Computed values

N12 predicts that GaNi2Nb (Fm-3m) (in the unit cell of VNi2Ga) (remark: without LO-TO splitting) has a highest-frequency Γ mode without LO–TO splitting of 246 cm-1.
PET-MAD-S 1.6 (machine-learned potential) predicts that TiTaC (Pmmn) (remark: without LO-TO splitting) has a highest-frequency Γ mode without LO–TO splitting of 682 cm-1.
DFT (r2SCAN) predicts that Hg6ZnS2Se5 (R3m) (remark: without LO-TO splitting) has a highest-frequency Γ mode without LO–TO splitting of 259 cm-1.
rev-vdW-DF2 predicts that Zr2N (P4_2/mnm) (remark: without LO-TO splitting) has a highest-frequency Γ mode without LO–TO splitting of 550 cm-1.
DFT (r2SCAN) predicts that In5N2As2Sb (R3m) (remark: without LO-TO splitting) has a highest-frequency Γ mode without LO–TO splitting of 520 cm-1.
vdW-DF2 predicts that 2H-TaTe2 (remark: without LO-TO splitting) has a highest-frequency Γ mode without LO–TO splitting of 184 cm-1.
DFT (PBEsol) gives BiIn2Pt4Ti4Sb (I-4) (ε_[110] = +3%, uniaxial) (remark: without LO-TO splitting) a highest-frequency Γ mode without LO–TO splitting of 253 cm-1.
PET-OMAD-S (machine-learned potential) gives MgWRh2 (P4/mmm) (+3% biaxial strain in the (100) plane) (remark: without LO-TO splitting) a highest-frequency Γ mode without LO–TO splitting of 254 cm-1.